Computed values

Formula, Case, Method, Remark, O-Zn distance at the transition state (a bond that the reaction forms) [Å], H-F distance at the transition state (a bond that the reaction forms) [Å], H-O distance at the transition state (a bond that the reaction breaks) [Å], F-Zn distance at the transition state (a bond that the reaction breaks) [Å], Lower bound on the transition state's imaginary frequency [cm-1]
"fluorinated ZnO(10-10) in the wurtzite structure, 11.9×10¹⁴ F/cm²", "ligand transfer F* + CH3COOH → CH3COO* + HF, which hands CH3COO to a top Zn atom (originally bonded to 4 F and 1 O), 1.34 nm² cell", r2SCAN+rVV10, "the surface is metastable, as it has a lower form", 2.12, 1.30, 1.07, 1.98, 99